DFT results

When In₂BP₃ (space group I-4m2) is calculated with DFT-HSE06, the computed bandgap energy is 1.1 eV.
When neutral H in an interstitial position (Hᵢ) in Zr₆ZnSb₂ (space group P31m) (27-atom supercell) is calculated with DFT-HSE06, the density of states within about 0.4 eV of the Fermi energy is 0.398 states/eV per atom.
When neutral Cu in an interstitial position (Cuᵢ) in HfZrSn₂S₈ (space group P2/m) (24-atom supercell) is calculated with r2SCAN+D3(BJ), the largest host-atom relaxation distance is 0.272 Å.
When the (001) surface of ZrVSe4 (space group P21) (13.1 Å film) is calculated with optB88-vdW (remark: doubtful: it includes the strain energy of another functional's geometry), the surface energy σ is 1.1 J m⁻².
We ran DFT-HSE06 on Co on the Zn site (Co_Zn) in chalcopyrite zinc tin arsenide (space group I-42d) (substitution level 1/10) and found that its computed maximum bandgap in the neighbourhood of the Fermi energy is 0.696 eV, its computed energy separation between the highest filled and lowest empty states is 0.696 eV, its net magnetic moment of the simulation cell (spin only) is 3 μ_B and its maximum atom-resolved spin moment is 2.426 μ_B. As measured, undoped ZnSnAs2 (I-42d) has a band gap of 0.7 eV.
We ran DFT (LDA) on Bi on the Se site (Bi_Se) (next to 3 Hf) in HfZrSe₂Te₂ (space group P-3m1) (substitution level 1/16) and found that its density of states within about 0.4 eV of the Fermi energy is 0.261 states/eV per atom.
When a (10-10)-oriented surface of Cs₅CuBi₂ (space group R-3m) (5.6 Å slab) is calculated with optB88-vdW, the computed bandgap energy is 0.0 eV.
We ran HISS on CdSn₅Se₆ (space group C2/m) and found that its computed bandgap energy is 0.5 eV.
We ran AM05 on Zr on the Ta site (Zr_Ta) (next to 4 Ta and 4 W) in Ta₄W₃ (space group R-3m) (substitution level 1/16) (remark: doubtful: it includes the strain energy of another functional's geometry) and found that its ΔE_sub is 0.7 eV.
When Ti₂Pt₃ (space group Cmcm) is calculated with SG4 (remark: doubtful: it includes the strain energy of another functional's geometry), the formation enthalpy is -0.9 eV/atom.
We ran DFT-HSE06 on neutral interstitial O (Oᵢ) in 6H-perovskite Ba₃LaRu₂O₉ (30-atom supercell, referenced to the pure elements) (remark: doubtful: it includes the strain energy of another functional's geometry) and found that its formation energy E_f is 0.9 eV.
We ran DFT-HSE06 on MgCdHg₃S₅ (space group R3m) and found that its formation enthalpy is -0.6 eV/atom.
When a (1 0 0)-oriented surface of CaPtGe (space group Imm2) (8.6 Å slab) is calculated with DFT-PBEsol, the surface energy σ is 1.2 J m⁻².
We ran HISS on a (1 1 0)-oriented surface of CaPtH₄ (space group Immm) (12.0 Å slab) (remark: doubtful: it includes the strain energy of another functional's geometry) and found that its surface energy σ is 0.3 J m⁻².
We ran DFT-HSE06 on a (0 0 1)-oriented surface of Ta₅Ru₆Pt (space group Immm) (6.3 Å slab) (remark: doubtful: it includes the strain energy of another functional's geometry) and found that its surface energy σ is 3.1 J m⁻².
When Sr3TaAl2O9 (space group P-3m1) is calculated with r2SCAN+rVV10, the density of states within about 0.4 eV of the Fermi energy is 0.340 states/eV per atom.
We ran DFT-PBEsol on a (1 1 0)-oriented surface of Li₄IrO₄ (space group I4/m) (10.1 Å slab) (remark: not the ground state) and found that its VBM depth below vacuum is 4.1 eV.
We ran HSE06+D3 on a two-dimensional structure of BiSBr (bismuth sulfobromide) (space group P2₁/m) (5L) and found that its average nearest-neighbor distance ⟨d_NN⟩ is 2.745 Å, its vertical distance between the top and bottom atoms is 28.04 Å and its average layer spacing d_avg is 6.163 Å.
We ran DFT-r2SCAN on a neutral vacant Mg site (Va_Mg) (next to 4 Mg and 12 Zn) in Mg₃ScZn₈ (space group P3m1) (36-atom supercell, referenced to the pure elements) and found that its formation energy E_f is 1.1 eV.
We ran TASK on a neutral vacant O site (Va_O) (site 2 of 4) in CaMnGe₂O₇ (space group C2) (33-atom supercell) and found that its net magnetic moment of the simulation cell (spin only) is 9 μ_B and its maximum atom-resolved spin moment is 3.778 μ_B.
We ran EAM (force field) on a (1 0 0)-oriented surface of Ti₄Al (space group Imma) (6.6 Å slab) and found that its surface energy σ is 1.1 J m⁻².
We ran r2SCAN+SOC on Ir on the Ga site (Ir_Ga) in MAX-phase V₂GaC (25% Ir doping) and found that its density of states within about 0.4 eV of the Fermi energy is 0.533 states/eV per atom.
We ran optB86b-vdW on Cr₈Ru (space group I4/mmm) and found that its density of states within about 0.2 eV of the Fermi energy is 0.993 states/eV per atom.
We ran MS-B86bl on Sc on the Ca site (Sc_Ca) (site 1 of 2) in Ca₂CrN₃ (space group P-1) (substitution level 1/12) and found that its computed maximum bandgap in the neighbourhood of the Fermi energy is 0.830 eV and its computed energy separation between the highest filled and lowest empty states is 0.000 eV.